Crystal	System	Method	Remark	Isotropic part of the ⁴⁷Ti hyperfine tensor [MHz]
rutile (titania)	Mo_{Ti} defect, charge -1, spin 3/2, about D2h symmetry, nucleus: Ti with 6 O at 1.90 to 2.01 Å, 2.95 Å from the atom with the most spin, mean of 2 alike	PBEsol on HSE06 geometries	hardly checked against measurements for such a metal; much of the isotropic part may be the PAW potential's error; the orbital term is left out, and may be large	-0.51